DFT results

At the r2SCAN shifted to the HSE06 gap level, monoclinic CsMgVO4 (P21/m) shows a RI at 589 nm (along b) of 1.66, a refractive index n_a at 589 nm of 1.72 and a refractive index n for 589 nm light polarised normal to (001) of 1.76.

At the r2SCAN+rVV10 shifted to the HSE06 gap level, C5H5ClN4 (Cmce) shows a refractive index n_a at 589 nm of 1.51, a RI at 589 nm (along b) of 1.90 and a n_c(589 nm) of 1.95.

At the r2SCAN+rVV10 shifted to the HSE06 gap level, K3GaSe3 (C2/m) shows a refractive index n for 589 nm light polarised at 37° to the c axis of 2.03, a RI at 589 nm (along b) of 2.11 and a real part of the refractive index at 589 nm with the electric field 49° off the a axis of 2.13.

According to r2SCAN+U shifted to the HSE06 gap, kieserite-type FeSO4·H2O has a refractive index n for 589 nm light polarised at 53° to the c axis of 1.63, a RI at 589 nm (along b) of 1.66 and a real part of the refractive index at 589 nm with the electric field 26° off the a axis of 1.70. Measurements on it find a refractive index of 1.623 (szomolnokite, at 589 nm).

According to r2SCAN shifted to the HSE06 gap, monoclinic TlBi2PuO8 (C2/m) has a refractive index n for 589 nm light polarised at 29° to the c axis of 1.88, a real part of the refractive index at 589 nm with the electric field 27° off the a axis of 2.49 and a RI at 589 nm (along b) of 2.56.

At the r2SCAN+rVV10 shifted to the HSE06 gap level, triclinic YVS4 (P-1) shows a refractive index n for 589 nm light polarised at 24° to the c axis of 2.72, a principal refractive index at 589 nm (27° from b) of 2.90 and a real part of the refractive index at 589 nm with the electric field 9° off the a axis of 3.12.

At the r2SCAN shifted to the HSE06 gap level, trirutile LiNbWO6 shows an ordinary index n_o at 589 nm (E ⊥ c) of 2.34 and a n_c(589 nm) of 2.27.

According to r2SCAN+U shifted to the HSE06 gap, triclinic Mg9V10O24 (P-1) has a real part of the refractive index at 589 nm with the electric field 45° off the a axis of 2.01, a refractive index n for 589 nm light polarised at 44° to the c axis of 2.04 and a principal refractive index at 589 nm (40° from b) of 2.12.

According to r2SCAN shifted to the HSE06 gap, Cs2Al2O(OH)6 (Aea2) has a refractive index n_a at 589 nm of 1.57, a RI at 589 nm (along b) of 1.57 and a n_c(589 nm) of 1.56.

According to r2SCAN+rVV10 shifted to the HSE06 gap, Cs2HfI2Br4 (I4/mmm) has an ordinary index n_o at 589 nm (E ⊥ c) of 1.99 and a n_c(589 nm) of 2.07.

At the r2SCAN shifted to the HSE06 gap level, tetragonal Cs4PoO5 (I4) shows an ordinary index n_o at 589 nm (E ⊥ c) of 1.92 and a n_c(589 nm) of 1.78.

According to r2SCAN shifted to the HSE06 gap, monoclinic YSbO4 (C2/c) has a RI at 589 nm (along b) of 1.97, a refractive index n for 589 nm light polarised at 61° to the c axis of 1.97 and a real part of the refractive index at 589 nm with the electric field 22° off the a axis of 2.02.

At the r2SCAN+U shifted to the HSE06 gap level, monoclinic Ba2CoTiO6 (C2/m) shows a principal refractive index at 589 nm (21° from b) of 2.51, a real part of the refractive index at 589 nm with the electric field 29° off the a axis of 2.55 and a refractive index n for 589 nm light polarised at 43° to the c axis of 3.33.

According to r2SCAN shifted to the HSE06 gap, trigonal ZnSiF6 (zinc fluorosilicate) (P-31c) has an ordinary index n_o at 589 nm (E ⊥ c) of 1.43 and a n_c(589 nm) of 1.44.

At the r2SCAN+U shifted to the HSE06 gap level, BaCoV2O8 (P-3) shows an ordinary index n_o at 589 nm (E ⊥ c) of 2.44 and a n_c(589 nm) of 2.38.

At the r2SCAN+rVV10 shifted to the HSE06 gap level, K3La2ScSe6 (C2/m) shows a refractive index n for 589 nm light polarised normal to (001) of 2.32, a RI at 589 nm (along b) of 2.52 and a refractive index n_a at 589 nm of 2.52.

According to r2SCAN+rVV10 shifted to the HSE06 gap, tetragonal BaIn2Te4 (P4/nbm) has an ordinary index n_o at 589 nm (E ⊥ c) of 3.08 and a n_c(589 nm) of 3.47.

At the r2SCAN+rVV10 shifted to the HSE06 gap level, triclinic Nb2OTe4Cl10 (P-1) shows a principal refractive index at 589 nm (26° from b) of 1.92, a real part of the refractive index at 589 nm with the electric field 37° off the a axis of 2.46 and a refractive index n for 589 nm light polarised at 46° to the c axis of 2.50.

According to r2SCAN shifted to the HSE06 gap, CsLa(SO4)2 (P21/c) has a refractive index n at 589 nm for polarisation normal to (100) of 1.60, a n_c(589 nm) of 1.62 and a RI at 589 nm (along b) of 1.63.

At the r2SCAN+rVV10 shifted to the HSE06 gap level, rhombohedral CsTlPb2Br6 (R3) shows an ordinary index n_o at 589 nm (E ⊥ c) of 2.25 and a n_c(589 nm) of 2.20.

At the r2SCAN+rVV10 shifted to the HSE06 gap level, orthorhombic Cs3InAs2 (Ibam) shows a refractive index n_a at 589 nm of 3.30, a RI at 589 nm (along b) of 2.91 and a n_c(589 nm) of 3.28.

According to r2SCAN shifted to the HSE06 gap, orthorhombic PbYCuSe3 (Cmcm) has a refractive index n_a at 589 nm of 3.65, a RI at 589 nm (along b) of 3.41 and a n_c(589 nm) of 3.38.

According to r2SCAN shifted to the HSE06 gap, trigonal Cs2NdHoO4 (P-3m1) has an ordinary index n_o at 589 nm (E ⊥ c) of 1.98 and a n_c(589 nm) of 1.93.

At the r2SCAN+rVV10 shifted to the HSE06 gap level, orthorhombic InBr2F (Immm) shows a refractive index n_a at 589 nm of 2.03, a RI at 589 nm (along b) of 1.73 and a n_c(589 nm) of 2.00.